{"compound": "Cu4YSi2", "space_group": "P42/mnm, #136", "method": "Meep, on r2SCAN", "wire-grid PER at 365 nm [dB]": 24.8, "WGP transmittance at 365 nm [%]": 65}
{"compound": "claudetite II (As2O3)", "space_group": "P21/c", "method": "r2SCAN", "ion-clamped dielectric constant (r²SCAN)": 3.67}
{"compound": "Mn2ErB6", "space_group": "Immm, #71", "method": "r2SCAN+DMFT at 600 K with a fixed double counting, paramagnetic, from the conductivity under 0.5 eV", "DMFT plasma energy from the partial conductivity sum rule with a cutoff of 0.5 eV [eV]": 3.78}
{"compound": "ordered MgGe0.5Si0.5N2", "space_group": "Pc, #7", "system": "gap: HSE06", "method": "the Bethe-Salpeter equation (on r2SCAN's bands, from HSE06's gap)", "excitation energy of the lowest bright exciton (using the HSE06 band gap) [eV]": 4.87}
{"compound": "wolframite-type indium orthoniobate", "method": "r2SCAN+rVV10", "formation energy from the elements [eV/atom]": -2.57}
{"compound": "Y3N2", "space_group": "R-3m, #166", "method": "r2SCAN", "formation energy from the elements [eV/atom]": -1.54}
{"compound": "ordered Ta1.5Nb1.5Sn", "space_group": "R32, #155", "system": "(10-10)-oriented surface", "method": "r2SCAN", "work function φ [eV]": 3.96}
{"compound": "GaGd3O", "space_group": "Pm-3m, #221", "method": "r2SCAN, with independent particles", "Im(ñ) of the film at 248 nm": 1.91, "n (film, λ = 248 nm)": 1.68}